First-principles data

HSE06 run on V_As defect in the interface region of HfO₂ on GaAs(110), GaAs side of interface 1 (upper (110) face, against HfO₂), 3.1 Å deep, coordinated by 4 Ga (remark: one site in one model; the defect moves or rebonds away from this site) finished: total spin magnetisation in charge state -1 = 0.00 μB, minimum Ga–Ga distance across the vacancy (q = -1) = 2.86 angstrom